Calculated properties

We ran BEEF-vdW on V$_4$Co$_3$CaO$_{12}$ [Im$\bar{3}$, No. 204] (remark: doubtful) and found that its electronic DOS in a window of about ±0.4 eV centered on the Fermi energy is 0.832 states/eV per atom and its spin polarisation in the vicinity of the Fermi level is -22.34 %.
In the lab, unstrained ZnSe0.5Te0.5 (alloy, F-43m) shows a band gap of 2.12 eV. We ran HSE06 on ordered ZnSe$_{0.5}$Te$_{0.5}$ [Cm, No. 8] (lattice fixed to that of Mn$_2$SeTe) and found that its calculated band gap E$_g$ is 1.24 eV.
When RbMgCrCl6 [P312] is calculated with LDA, the maximum local spin moment is 2.693 μ_B.
When Hf$_4$Zn$_3$MgN$_8$ [C2, No. 5] is calculated with revTPSS, the electron effective mass is 0.63 m_0.